## SiO2 (amorphous, OH coverage 4.1 nm⁻²), reaction (O)2Al(OiPr)* + H2O → (O)2Al(OH)* + iPrOH (co-reactant's ligand exchange; following O-H* + AlMe2(OiPr) → O-AlMe(OiPr)* + CH4 and then O-H* + O-AlMe(OiPr)* → (O)2Al(OiPr)* + CH4; the grafted Al is bonded to two O, one OH and one Si of the surface), 1.45 nm² cell
r²SCAN+rVV10 results
remark: one patch of a glass that a learned potential made; charges from the smooth valence density
QTAIM charge on the reacting Al atom at the transition state: 2.49 e
QTAIM charge on the reacting H atom at the transition state: 0.64 e